With GGA-PBEsol, we obtain for an atomically thin sheet of Hf₂S₅SeZr (remark: doubtful: the cell and its end members may not have kept one structure) a mixing enthalpy ΔH_mix with respect to Hf₂ZrSe₆ and Hf₂ZrS₆ in the same 2D structure of -0.404 meV per atom.